First-principles data

An In atom (bonded to 6 O and 1 H; to 6 O without the defect; 2.35 Å from the defect) at an O vacancy holding two H (charge 0; as two H on metals; the missing O was bonded to 3 In; nearest metals In at 2.0 Å, In at 2.2 Å, In at 2.3 Å, Ga at 3.0 Å and Zn at 3.1 Å) in amorphous In-Ga-Zn oxide (In:Ga:Zn = 4:2:3) was studied in LAK on r2SCAN geometries (remark: such values missed their lab check, which had only other elements; a learned potential made the glass), where its ¹¹⁵In C_Q equals -252 MHz. An In atom (with a share of the trapped electrons; neighbours O at 2.01, 2.18 and 2.21 Å; nearest metal In at 2.77 Å; 2.19 Å from the defect) at an O vacancy (charge 0; the missing O was bonded to 2 In and 1 Zn; nearest metals In at 2.1 Å, In at 2.2 Å, Zn at 2.5 Å, Zn at 2.8 Å and Zn at 3.6 Å) in a-InGaZnO4 (low density, 4.75 g/cc) was studied in DFT (r2SCAN) (remark: such values missed their lab check, which had only other elements; a learned potential made the glass), where its ¹¹⁵In C_Q equals -377 MHz and its quadrupolar asymmetry parameter η_Q equals 0.78. Within DFT (r2SCAN), an In atom (bonded to 7 O; 3.91 Å from the defect) at an O vacancy holding two H (charge +2; as one H on metal and a hydroxyl; the missing O was bonded to 1 In and 3 Zn; nearest metals Zn at 1.8 Å, In at 2.0 Å, Zn at 2.4 Å, Zn at 2.4 Å and In at 3.6 Å) in amorphous phase of In-Ga-Zn-O with 5:1:6 cation stoichiometry (remark: such values missed their lab check, which had only other elements; a learned potential made the glass; includes a lasting rearrangement of the glass) is found to have a ¹¹⁵In C_Q of 183 MHz and a quadrupolar asymmetry parameter η_Q of 0.39. An In atom (bonded to 5 O; 3.78 Å from the defect) at interstitial H (charge -1; as a hydroxyl; nearest metals Zn at 2.5 Å, In at 2.7 Å, Zn at 2.7 Å, In at 3.0 Å and Ga at 3.1 Å) in amorphous In-Ga-Zn oxide (In:Ga:Zn = 2:2:1) was studied in DFT (r2SCAN) (remark: such values missed their lab check, which had only other elements; a learned potential made the glass; metals trap two of the electrons, and in HSE06 such forms are almost never as stable as charge +1), where its ¹¹⁵In C_Q equals 97 MHz and its quadrupolar asymmetry parameter η_Q equals 0.80. An In atom (bonded to 5 O at 2.08 to 2.29 Å) in amorphous phase of In-Ga-Zn-O with 3:1:2 cation stoichiometry (pristine, quenched model 1) was studied in DFT (r2SCAN) (remark: such values missed their lab check, which had only other elements; a learned potential made the glass), where its ¹¹⁵In C_Q equals 248 MHz and its quadrupolar asymmetry parameter η_Q equals 0.47. An In atom (bonded to 6 O; 2.62 Å from the defect) at interstitial H (charge +1; as a hydroxyl; nearest metals Ga at 2.4 Å, In at 2.6 Å, Ga at 2.9 Å, In at 3.0 Å and In at 3.2 Å) in amorphous indium-gallium oxide (1:1 In:Ga) was studied in HSE06 on r2SCAN geometries (remark: such values missed their lab check, which had only other elements; a learned potential made the glass; the sign means little, as η is near 1), where its ¹¹⁵In C_Q equals 214 MHz. Within LAK on r2SCAN geometries, an In atom (bonded to 5 O; 3.52 Å from the defect) at an O vacancy (charge 0; the missing O was bonded to 1 In and 2 Ga; nearest metals Ga at 2.0 Å, In at 2.0 Å, Ga at 2.7 Å, Ga at 3.2 Å and In at 3.5 Å) in amorphous indium-gallium oxide (3:1 In:Ga) (remark: such values missed their lab check, which had only other elements; a learned potential made the glass) is found to have a ¹¹⁵In C_Q of -191 MHz. An In atom (bonded to 5 O; 3.25 Å from the defect) at interstitial H (charge +1; as a hydroxyl; nearest metals In at 2.3 Å, Zn at 2.5 Å, In at 2.6 Å, Zn at 3.0 Å and In at 3.1 Å) in amorphous phase of In-Ga-Zn-O with 2:1:3 cation stoichiometry was studied in DFT (r2SCAN) (remark: such values missed their lab check, which had only other elements; a learned potential made the glass), where its ¹¹⁵In C_Q equals -165 MHz and its quadrupolar asymmetry parameter η_Q equals 0.59. Within LAK on r2SCAN geometries, an In atom (with a share of the trapped electrons; neighbours O at 2.10, 2.17, 2.38 and 2.42 Å; nearest metal In at 2.81 Å; 3.99 Å from the defect) at interstitial H (charge -1; as a hydroxyl; nearest metals Zn at 2.3 Å, Zn at 2.4 Å, Ga at 2.5 Å, In at 2.7 Å and In at 3.0 Å) in amorphous phase of In-Ga-Zn-O with 1:2:1 cation stoichiometry (remark: such values missed their lab check, which had only other elements; a learned potential made the glass; metals trap two of the electrons, and in HSE06 such forms are almost never as stable as charge +1) is found to have a ¹¹⁵In C_Q of 322 MHz and a quadrupolar asymmetry parameter η_Q of 0.52. Within LAK on r2SCAN geometries, an In atom (bonded to 6 O; 3.02 Å from the defect) at interstitial H (charge -1; as H on metal; nearest metals In at 1.8 Å, In at 2.0 Å, In at 2.9 Å, In at 2.9 Å and In at 3.0 Å) in amorphous In-Zn oxide (In:Zn = 1:1) (remark: such values missed their lab check, which had only other elements; a learned potential made the glass; usually not the lowest form at this charge) is found to have a ¹¹⁵In C_Q of -200 MHz. Within DFT (r2SCAN), an In atom (bonded to 5 O; 2.91 Å from the defect) at interstitial H (charge +1; as a hydroxyl; nearest metals Zn at 2.3 Å, Zn at 2.4 Å, Zn at 2.4 Å, Zn at 2.5 Å and Zn at 2.9 Å) in amorphous In-Zn oxide (In:Zn = 1:5) (remark: such values missed their lab check, which had only other elements; a learned potential made the glass; includes a lasting rearrangement of the glass; the sign means little, as η is near 1) is found to have a ¹¹⁵In C_Q of -75 MHz and a quadrupolar asymmetry parameter η_Q of 0.95. An In atom (bonded to 5 O; 3.90 Å from the defect) at an O vacancy (charge +2; the missing O was bonded to 2 In and 2 Zn; nearest metals In at 2.0 Å, Zn at 2.4 Å, In at 2.5 Å, Zn at 3.2 Å and Zn at 3.3 Å) in amorphous In-Ga-Zn oxide (In:Ga:Zn = 1:1:2) was studied in HSE06 on r2SCAN geometries (remark: such values missed their lab check, which had only other elements; a learned potential made the glass; includes a lasting rearrangement of the glass), where its ¹¹⁵In C_Q equals -356 MHz. Within HSE06 on r2SCAN geometries, an In atom (bonded to 6 O at 2.03 to 2.36 Å) in amorphous In2O3 (defect-free, quenched sample 1) (remark: such values missed their lab check, which had only other elements; a learned potential made the glass) is found to have a ¹¹⁵In C_Q of -291 MHz. Within LAK on r2SCAN geometries, an In atom (with a share of the trapped electrons; neighbours O at 2.08, 2.12, 2.25 and 2.31 Å; nearest metal In at 2.93 Å; 2.76 Å from the defect) at interstitial H (charge -1; as a hydroxyl; nearest metals Zn at 2.4 Å, Ga at 2.5 Å, Ga at 2.6 Å, In at 2.8 Å and Ga at 2.8 Å) in amorphous phase of In-Ga-Zn-O with 2:1:2 cation stoichiometry (remark: such values missed their lab check, which had only other elements; a learned potential made the glass; the structure isn't a minimum in HSE06; it may ionize in a larger cell; metals trap two of the electrons, and in HSE06 such forms are almost never as stable as charge +1; includes a lasting rearrangement of the glass; the sign means little, as η is near 1) is found to have a ¹¹⁵In C_Q of 211 MHz and a quadrupolar asymmetry parameter η_Q of 0.90. An In atom (bonded to 5 O at 2.05 to 2.32 Å) in amorphous In-Ga-Zn oxide (In:Ga:Zn = 5:1:3) (defect-free, quenched sample 1) was studied in r2SCAN with semicore states (remark: such values missed their lab check, which had only other elements; a learned potential made the glass), where its ¹¹⁵In C_Q equals 337 MHz. Within DFT (r2SCAN), an In atom (neighbours O at 2.08, 2.13, 2.13 and 2.13 Å; H at 1.83 Å; nearest metal In at 3.07 Å; 1.83 Å from the defect) at an O vacancy holding one H (charge +1; as H on metal; the missing O was bonded to 3 In; nearest metals In at 2.0 Å, In at 2.3 Å, In at 2.4 Å, In at 3.1 Å and In at 3.6 Å) in amorphous phase of In-Ga-Zn-O with 10:1:1 cation stoichiometry (remark: such values missed their lab check, which had only other elements; a learned potential made the glass) is found to have a ¹¹⁵In C_Q of 321 MHz and a quadrupolar asymmetry parameter η_Q of 0.46. An In atom (bonded to 6 O at 2.05 to 2.47 Å) in amorphous phase of In-Ga-Zn-O with 3:1:1 cation stoichiometry (pristine, quenched model 1) was studied in HSE06 on r2SCAN geometries (remark: such values missed their lab check, which had only other elements; a learned potential made the glass), where its ¹¹⁵In C_Q equals 304 MHz. An In atom (bonded to 5 O; 3.77 Å from the defect) at interstitial H (charge +1; as a hydroxyl; nearest metals Zn at 2.4 Å, In at 2.7 Å, In at 2.7 Å, Zn at 2.8 Å and In at 2.9 Å) in amorphous indium-zinc oxide (2:1 In:Zn) was studied in DFT (r2SCAN) (remark: such values missed their lab check, which had only other elements; a learned potential made the glass; includes a lasting rearrangement of the glass), where its ¹¹⁵In C_Q equals 234 MHz and its quadrupolar asymmetry parameter η_Q equals 0.46. An In atom (bonded to 6 O; 3.82 Å from the defect) at an O vacancy holding two H (charge 0; as two H on metals; the missing O was bonded to 2 In, 1 Ga and 1 Zn; nearest metals Ga at 2.0 Å, In at 2.4 Å, Zn at 2.4 Å, In at 2.5 Å and In at 3.2 Å) in amorphous In-Ga-Zn oxide (In:Ga:Zn = 4:1:1) was studied in LAK on r2SCAN geometries (remark: such values missed their lab check, which had only other elements; a learned potential made the glass), where its ¹¹⁵In C_Q equals 143 MHz. Within HSE06 on r2SCAN geometries, an In atom (bonded to 5 O; to 4 O without the defect; 3.97 Å from the defect) at an O vacancy holding one H (charge +1; as H on metal; the missing O was bonded to 1 In and 2 Ga; nearest metals Ga at 2.1 Å, Ga at 2.5 Å, In at 3.1 Å, Ga at 3.2 Å and Ga at 3.6 Å) in amorphous indium-gallium oxide (2:1 In:Ga) (remark: such values missed their lab check, which had only other elements; a learned potential made the glass) is found to have a ¹¹⁵In C_Q of -359 MHz. Within HSE06 on r2SCAN geometries, an In atom (bonded to 5 O; 2.70 Å from the defect) at interstitial H (charge -1; as H on metal; nearest metals Ga at 1.6 Å, Zn at 2.4 Å, In at 2.7 Å, In at 3.3 Å and In at 3.3 Å) in amorphous phase of In-Ga-Zn-O with 2:1:1 cation stoichiometry (remark: such values missed their lab check, which had only other elements; a learned potential made the glass; usually not the lowest form at this charge) is found to have a ¹¹⁵In C_Q of -258 MHz. An In atom (bonded to 6 O at 2.13 to 2.31 Å) in amorphous indium-zinc oxide (5:1 In:Zn) (pristine, quenched model 1) was studied in HSE06 on r2SCAN geometries (remark: such values missed their lab check, which had only other elements; a learned potential made the glass), where its ¹¹⁵In C_Q equals -27 MHz.